Crystal & Symmetry & experimental value & Method & Remark & Result \\
\hline
Cu1 Sc1 Te5 Y2 & Cmc2$_{1}$ & - & r²SCAN+rVV10 & - & mean Bader charge on yttrium atoms 1.84 e; mean Bader charge on copper atoms 0.08 e; mean Bader charge on scandium atoms 1.63 e; mean Bader charge on tellurium atoms -1.08 e \\
TiTa2Pd & P4mm & - & r2SCAN meta-GGA & - & bulk elastic modulus 184 GPa \\
Gd1 Na1 O2 & I4$_{1}$/amd & - & r2SCAN meta-GGA & - & CBM effective mass 0.45 m_e \\
I1 Na1 O6 Pt1 & P-31c & - & r2SCAN meta-GGA & - & effective mass of electrons in the (001) plane 2.3 m_e; electron effective mass along [001] 7.2 m_e \\
C1 Sn2 Zr6 & Fm-3m & - & r2SCAN meta-GGA & - & ε$_{1}$ at 633 nm 8.0; dielectric loss factor ε″ at 633 nm wavelength 19 \\
Sb2 Sn1 Y4 & I-42d & - & r²SCAN+rVV10 & - & magnetization M 0.28 μ_B/atom \\
F8 Mn2 Mo1 Na1 & Cmmm & - & r²SCAN+U shifted to the HSE06 gap & - & photon energy at which the direct absorption coefficient reaches 1 μm⁻¹ 5.48 eV; calculated onset energy in excess of the band gap E$_{g}$ 1.06 eV; photon energy at which the direct absorption coefficient reaches 10 μm⁻¹ 5.78 eV; direct absorption coefficient at 589 nm 0.00 per μm; limiting efficiency of a 0.5-micrometre-thick solar cell based on the direct absorption spectrum 0.0 % \\
Ru1 Sc1 Y2 & Imm2 & - & r2SCAN meta-GGA & - & abs(C$_{Q}$) for Ru 96.1 MHz; highest Ru NQR frequency 25.9 MHz \\
Zr4PTe5 & C2/m & - & r²SCAN+rVV10 & metallic, and in good metals electrons carry most of the heat & bulk modulus divided by modulus of rigidity 1.47; longitudinal sound velocity 4.16 km/s; speed of sound (transverse waves) 2.49 km/s; average sound velocity 2.75 km/s; Debye temperature θ$_{D}$ 274 K; minimum lattice contribution to the thermal conductivity 0.57 W m⁻¹ K⁻¹ \\
Fe3GaAl & R-3m & - & r2SCAN meta-GGA & - & electric field gradient (EFG) V$_{zz}$ at iron nuclei -4.32 ×10²¹ V/m²; EFG asymmetry parameter η at the Fe site 0.32; electric field gradient (EFG) V$_{zz}$ at gallium nuclei -13.9 ×10²¹ V/m²; EFG asymmetry parameter η at the Ga site 0.00; abs(C$_{Q}$) for Ga 57.5 MHz; highest Ga NQR frequency 28.7 MHz \\
Cs4 Sb2 Se5 & Cm & - & r²SCAN+rVV10 & - & mean Bader charge on cesium atoms 0.79 e; mean Bader charge on antimony atoms 0.82 e; mean Bader charge on selenium atoms -0.96 e \\
Sc1 Zn2 & Imma & - & r2SCAN meta-GGA & - & V/N 17.1 A^3/atom \\
Ac1 H1 Os1 Si1 & P4/nmm & - & r2SCAN meta-GGA & - & E$_{form}$ -0.70 eV atom⁻¹ \\
Y3MgIr2PdZn2 & Amm2 & - & r2SCAN meta-GGA & - & intraband plasma frequency 3.67 eV; v$_{F}$,rms 3.99 ×10⁵ m/s; product of resistivity and mean free path 15.6 ×10⁻¹⁶ Ω m²; lowest free-carrier plasma energy 3.21 eV; maximum plasma frequency 4.23 eV; ρλ product along the best axis 11.7 ×10⁻¹⁶ Ω m² \\
Fe1 Na1 O8 W2 & P2/c & - & r²SCAN+U & - & pressure derivative of the band gap 3.2 meV/GPa; calculated dE_g/d ln V -0.32 eV; calculated rate of change of the minimum vertical gap with the natural logarithm of volume -0.29 eV; relative change in magnetic moment per unit volumetric strain, (dM/M)/(dV/V) 0.05; bulk modulus (K) 97.2 GPa \\
Pt3 Sn4 Sr2 Zn1 & P-4m2 & - & r2SCAN meta-GGA & - & nearest-neighbour bond length d(Pt–Sn) 2.66 angstrom; nearest-neighbour bond length d(Zn–Sn) 2.72 angstrom; nearest-neighbour bond length d(Sr–Sn) 3.49 angstrom \\
Fe1 O7 Sb1 Yb2 & Imma & - & r²SCAN+U & - & magnetization M 0.18 μ_B/atom \\
Al1 La2 Pd4 Sn3 & P-4m2 & - & r2SCAN meta-GGA & - & intraband plasma frequency 4.23 eV; v$_{F}$,rms 4.96 ×10⁵ m/s; product of resistivity and mean free path 14.9 ×10⁻¹⁶ Ω m²; lowest free-carrier plasma energy 3.27 eV; maximum plasma frequency 4.64 eV; ρλ product along the best axis 12.4 ×10⁻¹⁶ Ω m² \\
Ag1 In4 Pt2 & R-3m & - & r2SCAN meta-GGA & - & unscreened Drude ħω_p 6.09 eV; minimum Drude plasma frequency over polarization directions 4.69 eV; position of the lowest plasmon resonance 11.26 eV; plasmonic quality factor −ε$_{1}$/ε$_{2}$ at 633 nm 0.93; solar absorptance α$_{s}$ (opaque) 28 %; luminous transmittance of a 10 nm thick film 36 % \\
ScNiRu2C & P4/mmm & - & r2SCAN meta-GGA & - & interband contribution to ε$_{2}$ at 3 eV 24; interband contribution to ε$_{2}$ at 5 eV 10 \\
Ca1 Cr1 O3 & C2/c & Ca1 Cr1 O3 (orthorhombic perovskite, Pnma): ordered moment = 1.09 μB (for Cr) & r²SCAN+U & - & max. atomic-sphere spin moment m$_{s}$ 1.62 μB; energy of the lowest competing magnetic order relative to the lowest altermagnetic order -39 meV per magnetic atom \\
La3Ir2 & R-3c & - & r2SCAN meta-GGA & - & absorption cross section per particle volume (C$_{abs}$/V) for a small sphere immersed in water, 400 to 700 nm 12 μm²/μm³; absorption cross section per particle volume (C$_{abs}$/V) for a small sphere immersed in water, 700 to 1350 nm 6.8 μm²/μm³ \\
Al7 Cu1 La2 & P-4m2 & - & r2SCAN meta-GGA & - & intraband plasma frequency 2.55 eV; v$_{F}$,rms 4.34 ×10⁵ m/s; product of resistivity and mean free path 35.9 ×10⁻¹⁶ Ω m²; lowest free-carrier plasma energy 2.33 eV; maximum plasma frequency 2.65 eV; ρλ product along the best axis 33.3 ×10⁻¹⁶ Ω m² \\
Co5 Cr3 & Cmmm & - & r2SCAN meta-GGA & - & ρ × λ (worst axis) 24.2 ×10⁻¹⁶ Ω m²; spin polarization of the current 1 % \\
CoPt5Cu4 & P4/mmm & - & r2SCAN meta-GGA & - & cobalt 3d occupation number per atom 7.6; occupied Co 3d band centre relative to E$_{F}$ -2.80 eV; platinum 5d occupation number per atom 9.1; occupied Pt 5d band centre relative to E$_{F}$ -3.17 eV; copper 3d occupation number per atom 9.7; occupied Cu 3d band centre relative to E$_{F}$ -2.37 eV \\
Ba1 O18 W6 & C2/m & - & r²SCAN+U & - & electric field gradient (EFG) V$_{zz}$ at barium nuclei 7.59 ×10²¹ V/m²; EFG asymmetry parameter η at the Ba site 0.81; abs(C$_{Q}$) for Ba 43.3 MHz; highest Ba NQR frequency 23.9 MHz \\
Au1 Hf4 N2 Zn1 & P-6m2 & - & r2SCAN meta-GGA & - & mean Bader charge on hafnium atoms 1.66 e; mean Bader charge on gold atoms -1.49 e; mean Bader charge on zinc atoms -1.11 e; mean Bader charge on nitrogen atoms -2.02 e \\
As2 Ba1 Ir2 & C2/c & - & r2SCAN meta-GGA & - & barium 5p occupation number per atom 6.0; occupied Ba 5p band centre relative to E$_{F}$ -13.88 eV; iridium 5d occupation number per atom 8.1; occupied Ir 5d band centre relative to E$_{F}$ -3.18 eV; arsenic 4s occupation number per atom 1.7; occupied As 4s band centre relative to E$_{F}$ -12.19 eV \\
Ba1 Fe2 In9 & P6/mmm & - & r2SCAN meta-GGA & - & Ba 5d partial density of states at the Fermi level per eV per Ba atom 0.21; Fe 3d partial density of states at the Fermi level per eV per Fe atom 0.82; In 5s partial density of states at the Fermi level per eV per In atom 0.037; In 5p partial density of states at the Fermi level per eV per In atom 0.17 \\
B2 Pt6 Y1 & P6/mmm & - & r2SCAN meta-GGA & - & Y 4d partial density of states at the Fermi level per eV per Y atom 0.24; Pt 5d partial density of states at the Fermi level per eV per Pt atom 0.25; B 2p partial density of states at the Fermi level per eV per B atom 0.16 \\
Cs2 Gd1 La1 S4 & P-3m1 & - & r²SCAN+rVV10 & - & CBM effective mass 0.65 m_e \\
Au1 Ca1 Ga1 La1 & F-43m & - & r2SCAN meta-GGA & - & lanthanum 5d occupation number per atom 2.4; occupied La 5d band centre relative to E$_{F}$ -2.16 eV; lanthanum 4f occupation number per atom 0.2; occupied La 4f band centre relative to E$_{F}$ -1.60 eV; gold 5d occupation number per atom 9.7; occupied Au 5d band centre relative to E$_{F}$ -4.54 eV \\